Simulation summary

Compound & Symmetry & Case & Method & Remark & Result \\
\hline
SrPtO3 & Cmcm & holes & r2SCAN+SOC & The undoped crystal's own electrons and holes change the coefficient by 10 μV/K or more up to 10¹⁸ per cm³ at 900 K, and the second set's often at heavier doping and lower temperature too. Those values hang on the gap, and on giving electrons and holes the same relaxation time. r2SCAN usually makes a gap too narrow. HSE06 gives these bands a gap of 2.86 eV & max. power factor/τ (T = 300 K) 30 ×10¹⁰ W/(m K² s); max. power factor/τ (T = 600 K) 44 ×10¹⁰ W/(m K² s); max. power factor/τ (T = 900 K) 49 ×10¹⁰ W/(m K² s) \\
Ta3N5 & Cmcm & - & DFT (r2SCAN) & - & ν of the strongest IR band 462 cm-1; intensity of the strongest IR band 8698 km/mol; combined IR intensity of all vibrational modes 24835 km/mol; highest polar LO phonon frequency 954 cm-1 \\
tetragonal ordered Mg$_{0.5}$Hg$_{0.5}$Se & P$\bar{4}$m2 & calculated at 300 K & r2SCAN+rVV10 & - & cutoff frequency for 50% of the phonon heat transport in 100 nm grains 57 cm-1; cutoff frequency for 90% of the phonon heat transport in 100 nm grains 103 cm-1 \\
MnC4H4O4·4H2O & P-1 & - & hybrid DFT (HSE06) & - & high-frequency dielectric constant ε$_∞$ 2.44; real part of the refractive index 1.56; optical birefringence 0.152; sub-gap reflectivity R 0.048; electronic polarizability volume 15.8 Å³ per formula unit \\
tetragonal cadmium diphosphide & - & calculated at 300 K & DFT (r2SCAN) & - & phonon frequency below which 50% of the heat is carried 32 cm-1; phonon frequency below which 90% of the heat is carried 58 cm-1 \\
trigonal MgHgS$_2$ & P3m1 & - & DFT (r2SCAN) & - & ν of the strongest IR band 197 cm-1; intensity of the strongest IR band 475 km/mol; combined IR intensity of all vibrational modes 1510 km/mol; highest polar LO phonon frequency 378 cm-1 \\
tetragonal YAgTe$_2$ & P$\bar{4}$2$_1$m & electron carriers & HSE06+SOC & - & max. power factor/τ (T = 300 K) 12 ×10¹⁰ W/(m K² s); max. power factor/τ (T = 600 K) 41 ×10¹⁰ W/(m K² s); max. power factor/τ (T = 900 K) 73 ×10¹⁰ W/(m K² s) \\
cubic Lu$_3$Ni$_6$Si$_2$ & Im$\bar{3}$m & - & DFT (r2SCAN) & - & ω$_{max}$ 375 cm-1; mean vibrational frequency 186 cm-1; Debye temp. (from avg. phonon frequency) 357 K; maximum phonon gap 98 cm-1; E$_{ZPE}$ 34.6 meV atom⁻¹; c$_V$(298 K) 0.272 J/(g K) \\